Q: What does HSE06 give for the complex formed by substitutional nitrogen on the oxygen site and substitutional carbon on the oxygen site in sapphire (Al2O3) (charge 0, spin 1/2, about C1 symmetry, nucleus: Al with 5 O at 1.86 to 2.02 Å and 1 C at 1.94 Å, 1.94 Å from the atom with the most spin) (remark: the isotropic part lacks core polarization)?
A: The ²⁷Al Fermi contact coupling A_iso is -28.6 MHz and the axial hyperfine coupling constant b of ²⁷Al with A∥ = a + 2b is 1.58 MHz.

Q: What does PBEsol on HSE06 geometries give for Ge on N's site in wurtzite AlN [P63mc] (charge 0, spin 1/2, about C1 symmetry, nucleus: Al with 3 N at 1.85 to 1.89 Å and 1 Ge at 2.27 Å, 2.27 Å from the atom with the most spin) (remark: the isotropic part lacks core polarization)?
A: The ²⁷Al Fermi contact coupling A_iso is 63.4 MHz and the axial hyperfine coupling constant b of ²⁷Al with A∥ = a + 2b is 12.5 MHz.